DFT results

Task: estimate the DFT-r2SCAN result for Y3Pd20Ge6 (Fm-3m).
Answer: Re(ε) at 633 nm -3.5 and imaginary part of the dielectric function at 633 nm 12

Q: What does r2SCAN + SOC give for Ag2TeO4 (C2/c)?
A: The bandgap (r2SCAN, SOC included) is 0.25 eV.

Task: estimate the DFT-r2SCAN result for ErGa2 (P6/mmm).
Answer: average volume of erbium atoms by Bader partitioning 17.2 Å^3 and average volume of gallium atoms by Bader partitioning 21.6 Å^3

Q: What does DFT-r2SCAN give for Ni5Ga2Al (Cmmm)?
A: The Ni 3d orbital occupancy per atom is 8.9, the mean energy of the filled nickel 3d states measured from the Fermi level is -2.16 eV, the Ga 4s orbital occupancy per atom is 1.2, the mean energy of the filled gallium 4s states measured from the Fermi level is -7.71 eV, the Ga 4p orbital occupancy per atom is 2.5 and the mean energy of the filled gallium 4p states measured from the Fermi level is -4.56 eV.

Q: What does DFT-r2SCAN give for Ag7Sb9O25 (R3m)?
A: The formation energy per atom is -1.2 eV/atom.

Q: What does DFT-r2SCAN give for Ce8CN3Cl4 (R-3m)?
A: The magnetic moment is 0.0 μB per atom.

Task: estimate the DFT-r2SCAN result for Ta2W2Ru (I4/mmm).
Answer: single-crystal elastic constant C11 406 GPa, single-crystal elastic constant C12 247 GPa, single-crystal elastic constant C13 192 GPa, single-crystal elastic constant C33 443 GPa, single-crystal elastic constant C44 114 GPa and single-crystal elastic constant C66 113 GPa

Q: What does DFT-r2SCAN give for ScTaFeRu (P4mm)?
A: The N(EF) with SOC is 0.31 per eV per atom and the atomization energy per atom with SOC is 5.91 eV/atom.